Q: What does HSE06 give for oxygen vacancy near the a-ZrO2/a-Al2O3 interface (5.6 Å from interface 2 in a-ZrO2, coordinated by 3 Zr) (remark: one site in one model; this method missed its lab check)?
A: The isotropic part of the 91Zr hyperfine tensor at the atom with the largest spin, charge state +1 is -80.2 MHz.

Q: What does HSE06 give for V_O near the orthorhombic Hf0.5Zr0.5O2(100)/amorphous SiO2 interface (1.8 Å into orthorhombic Hf0.5Zr0.5O2 from interface 2, site bonded to 1 Hf + 2 Zr) (remark: one site in one model; this method missed its lab check)?
A: The isotropic part of the 91Zr hyperfine tensor at the atom with the largest spin, charge state +1 is -100.2 MHz.

Q: What does HSE06 give for an O vacancy near the interface of monoclinic ZrO2(001) on amorphous SiO2 (0.6 Å into the amorphous SiO2 from interface 1, at a site bonded to 1 Si + 1 Zr) (remark: one site in one model; this method missed its lab check)?
A: The isotropic part of the 91Zr hyperfine tensor at the atom with the largest spin, charge state +1 is 75.9 MHz.